Simulation summary

Mg4ZnSn3 [P4/mmm] by r²SCAN -> energy of formation -0.06 eV per atom
MgVI4 [P2/m], sheet, 1 layer by HISS -> mean electron mass 0.33 electron masses